tetragonal ZnSc6N4 (I4/mmm, tetragonal), (112) surface by r2SCAN meta-GGA → surface energy 1.4 J/m2
tetragonal Sn4Sb (I41/a, tetragonal), (100) surface by r2SCAN meta-GGA → work function 4.5 eV
hexagonal Hf4TiSnC4 (P63mc, hexagonal) by r2SCAN, with independent particles → film's extinction coefficient k at 248 nm 2.04, film's refractive index n at 248 nm 2.23
Sr3Ti2Ge(BO3)6 (P-1) by DD-RSH-CAM with spin-orbit coupling → calculated band gap 7.2 eV
CdZn3BiSb7 (P21) by r2SCAN+rVV10 → shear modulus 21 GPa, Young's modulus 54 GPa
Zr3C2Bi (P63/mmc) by r2SCAN meta-GGA → net moment 0.0 μB/atom
CdIn7Ga2ON9 (Pmc21) by r2SCAN meta-GGA → net moment 0.0 μB/atom
magnesium aluminate spinel (Fd-3m, cubic) by r2SCAN, Reuss's bound at 300 K → Reuss bulk modulus at 300 K by r2SCAN 193.1 GPa; vs expt.: bulk modulus = 192 GPa (spinel, 298 K)
rhombohedral ZnIn22SnO32 (R3m, rhombohedral) by r2SCAN+rVV10 → transmittance of daylight through a film 200 nm thick 4 %, plasmonic quality −ε1/ε2 at 555 nm 0.00, reflectance at 555 nm 11 %, contrast of the reflectance between polarisations at 555 nm 9 points
tetragonal Pd4Au3Pb (P4/mmm, tetragonal) by r2SCAN meta-GGA → calculated band gap 0.0 eV
Y11Fe12C18 (Pmm2) by r2SCAN meta-GGA → energy of formation -0.1 eV/atom
cubic NiAlSi (F-43m, cubic) by r2SCAN meta-GGA → volume 14 Å³/atom
monoclinic ZnInSbTe (Cc, monoclinic) by r2SCAN+rVV10 → energy of formation -0.3 eV/atom
tetragonal Ti5N4 (I4/m, tetragonal) by r2SCAN meta-GGA → density 5.19 g/cm³, energy above competing phases 13 meV/atom, cohesive energy 6.54 eV/atom, states at Fermi level 0.47 per eV per atom
triclinic Ga3AlGeTe4 (P1, triclinic) by r2SCANh → volume 29 Å³/atom
Sc3MgB4N2 (R-3m) by r2SCAN meta-GGA → shear modulus 148 GPa, Young's modulus 351 GPa
Ba2LaLuAl2O8 (P21) by HSE06 hybrid DFT → calculated band gap 6.1 eV
monoclinic NaHTe (P21/m, monoclinic) by r2SCAN+rVV10 → net moment 0.0 μB/atom
rhombohedral ordered Mg0.5Cd0.5Te2 (R-3, rhombohedral), temperature: 900, bands: hse06, carriers: electrons, doping: 19 by strained cells' levels (r2SCAN, without spin-orbit coupling) → electrons' deformation potential 1.3 eV
tetragonal K8ZnTe2Se4 (I-4, tetragonal) by r2SCAN with independent particles and HSE06's gap → electronic permittivity by independent particles 5.65, limiting solar efficiency of a film 500 nm thick 14.9 %
Ag2Cd3SiSe6 (Cc) by r2SCAN+rVV10 → shear modulus 16 GPa, Young's modulus 43 GPa
rhombohedral NiAu6 (R-3m, rhombohedral) by r2SCAN, with independent particles → film's extinction coefficient k at 365 nm 2.15, film's refractive index n at 365 nm 1.43
tetragonal NaInSb2 (P-421m, tetragonal), temperature: 600, bands: hse06, carriers: holes, doping: 19 by AMSET without the carriers' screening of phonons (r2SCAN's bands fitted to HSE06's, with spin-orbit coupling) → mobility of holes at 600 K by AMSET 119 cm²/(V s), mobility of holes at 600 K by AMSET along the second-best axis 127 cm²/(V s), share of polar phonons in the pure crystal's scattering of holes at 600 K 95 %, rate at which polar phonons scatter holes in the pure crystal at 600 K 36.5 per ps, mobility with 10¹⁹ holes per cm³ at 600 K by AMSET 93 cm²/(V s), conductivity with 10¹⁹ holes per cm³ at 600 K by AMSET 149 S/cm
hexagonal Pr6OsTe2 (P-62m, hexagonal) by r2SCAN+rVV10 (remark: 4f levels left out) → calculated band gap 0.0 eV
tetragonal TaWSi4 (P4/nmm, tetragonal) by r2SCAN meta-GGA → energy above competing phases 38 meV/atom, states at Fermi level 0.18 per eV per atom
VO2F (Cc) by r2SCAN meta-GGA → largest coupling of a shear thickness vibration 92.9 %
monoclinic ZrNbO3N (P21/c, monoclinic) by HSE06 hybrid DFT → electronic permittivity 6.52, lowest optical vibration at Γ 97 cm⁻¹, highest vibration at Γ, with the longitudinal shift 850 cm⁻¹
tetragonal BaLa2ZnTe4S (I4/mcm, tetragonal) by r2SCAN meta-GGA → energy of formation -1.7 eV/atom
orthorhombic Ta2N (ditantalum nitride) (Pnnm, orthorhombic), spin-orbit: if heavy by the bands' velocities (r2SCAN, with PBEsol's spin-orbit correction) → plasma energy in r2SCAN, with any correction for spin-orbit coupling 5.18 eV
hexagonal Hf12Ti8Be2Ga5Sb9 (P-62m, hexagonal) by GGA-PBEsol → volume 18 Å³/atom
weberite-type Ba2U2O7 by r2SCAN+U → calculated least direct gap 2.29 eV
Li2PdO2 (Immm) by GGA-PBEsol → net moment 0.0 μB/atom